Crystal & Case & Method & Remark & Result \\
\hline
(101)-oriented α-cristobalite SiO2 with a single-silanol surface concentration of 4.9 × 10¹⁴ cm⁻² & Ge atom (in Cl3GeH2HfO3; bonded to 3 O, and to O of the surface) of the adsorbed product of the step Ge-O-H* + HfCl4 → Ge-O-HfCl3* + HCl (earlier: GeCl4 binds at O-H and loses Cl as HCl, then H2O replaces the grafted group's Cl with OH, releasing HCl (three times)), coverage 0.61 per nm² & PBEsol ΔSCF on r2SCAN+rVV10 geometries & not checked against measurements; a 3p hole stands in for the 3d one; the product may have lower forms & XPS chemical shift of Ge 3d5/2 vs. Ge bonded to 4 Cl in GeCl4(g) -1.57 eV \\
clean Ge(100)-p(2×2) surface with asymmetric dimers & Ge atom (in GeH3; bonded to 3 H, and to Ge of the surface) of reacted GeH4 (split into GeH3 (on Ge) and H (on Ge)), coverage 0.78 per nm² & r2SCAN ΔSCF on r2SCAN+rVV10 geometries & not checked against measurements; a 3p hole stands in for the 3d one; other products may be lower & XPS chemical shift of Ge 3d5/2 vs. Ge bonded to 4 H in GeH4(g) -2.03 eV; ΔBE_initial(Ge 3d5/2) vs. Ge bonded to 4 H in GeH4(g) 0.53 eV; final-state component ΔE_final of the Ge 3d5/2 shift from Ge bonded to 4 H in GeH4 gas -2.56 eV \\
Ir(111), with a quarter layer of O in fcc hollows (2×2) & Ge atom (in ClGe; bonded to Cl, and to 3 Ir of the surface) of reacted GeCl4 (split into ClGe (on Ir) and 3 × Cl (on Ir)), coverage 0.98 per nm² & r2SCAN ΔSCF on r2SCAN+rVV10 geometries & not checked against measurements; a 3p hole stands in for the 3d one; other products may be lower & ΔE_B(Ge 3d5/2) relative to Ge bound to 4 Cl in GeCl4(g), with the adsorbate-free work function φ added to the Fermi-referenced E_B -4.18 eV; initial-state Ge 3d5/2 binding energy shift (vs. Ge bound to 4 Cl in gaseous GeCl4, work function of the adsorbate-free surface added) -1.00 eV; final-state (FS) term of the Ge 3d5/2 CLS (ref. Ge bound to 4 Cl in GeCl4 gas, adsorbate-free surface WF added) -3.18 eV \\
Ru(0001), with a quarter layer of O in hcp hollows (2×2) & Ge atom (in GeH3; bonded to 3 H, and to 3 Ru of the surface) of reacted GeH4 (split into GeH3 (on Ru) and H (on Ru)), coverage 0.99 per nm² & r2SCAN ΔSCF on r2SCAN+rVV10 geometries & not checked against measurements; a 3p hole stands in for the 3d one; other products may be lower & ΔE_B(Ge 3d5/2) relative to Ge bound to 4 H in GeH4(g), with the adsorbate-free work function φ added to the Fermi-referenced E_B -2.44 eV; initial-state Ge 3d5/2 binding energy shift (vs. Ge bound to 4 H in gaseous GeH4, work function of the adsorbate-free surface added) 0.99 eV; final-state (FS) term of the Ge 3d5/2 CLS (ref. Ge bound to 4 H in GeH4 gas, adsorbate-free surface WF added) -3.43 eV \\
RuAl(110) (clean surface) & Ge atom (in ClGe; bonded to Cl, and to 2 Ru of the surface) of reacted GeCl4 (split into ClGe (on Ru) and 3 × Cl (on Al and Ru)), coverage 1.00 per nm² & RPBE ΔSCF on r2SCAN+rVV10 geometries & not checked against measurements; a 3p hole stands in for the 3d one; other products may be lower & ΔE_B(Ge 3d5/2) relative to Ge bound to 4 Cl in GeCl4(g), with the adsorbate-free work function φ added to the Fermi-referenced E_B -5.27 eV \\
bare NiSi (010) substrate (Pnma axes, b < a, c) & Ge atom (bonded to 3 H, and to 2 Ni of the surface) of intact adsorbed GeH4, coverage 0.89 per nm² & r2SCAN ΔSCF on r2SCAN+rVV10 geometries & not checked against measurements; the thin slab distorts; the surface is metastable, as it has a lower form; partly dissociated, with a bond stretched by over 18%; a 3p hole stands in for the 3d one; at best metastable, as a reacted form is lower & ΔE_B(Ge 3d5/2) relative to Ge bound to 4 H in GeH4(g), with the adsorbate-free work function φ added to the Fermi-referenced E_B -2.26 eV; initial-state Ge 3d5/2 binding energy shift (vs. Ge bound to 4 H in gaseous GeH4, work function of the adsorbate-free surface added) 0.99 eV; final-state (FS) term of the Ge 3d5/2 CLS (ref. Ge bound to 4 H in GeH4 gas, adsorbate-free surface WF added) -3.25 eV \\
bare Cu(111) & Ge atom (bonded to 4 F, and to Cu of the surface) of intact adsorbed GeF4, coverage 1.14 per nm² & RPBE ΔSCF on r2SCAN+rVV10 geometries & not checked against measurements; a 3p hole stands in for the 3d one; at best metastable, as a reacted form is lower & ΔE_B(Ge 3d5/2) relative to Ge bound to 4 F in GeF4(g), with the adsorbate-free work function φ added to the Fermi-referenced E_B -6.11 eV \\
Mo(110) with one threefold-site O atom per two top-layer Mo atoms (2×1 periodicity) & Ge atom (bonded to 4 H) of intact adsorbed GeH4, coverage 0.89 per nm² & PBEsol ΔSCF on r2SCAN+rVV10 geometries & not checked against measurements; a 3p hole stands in for the 3d one; at best metastable, as a reacted form is lower & ΔE_B(Ge 3d5/2) relative to Ge bound to 4 H in GeH4(g), with the adsorbate-free work function φ added to the Fermi-referenced E_B -1.58 eV \\